Within r2SCAN+rVV10, the etch step (*Si)2GeCl2 → the surface without it + GeCl2(g) (GeCl2 leaving; once the site has reacted with 1 Cl2) on Si0.5Ge0.5(100)-(2×1), with one Cl on each dimer atom (at a site where one Ge atom starts bonded to Cl at 2.14, Cl at 2.24, Si at 2.37, Si at 2.46 Å, 1.22 nm² cell) (remark: this method missed its lab check on desorption; includes the strain of a crowded layer; one random arrangement of the alloy) is found to have a reaction energy including product desorption of 1.12 eV and a product desorption energy of 0.32 eV.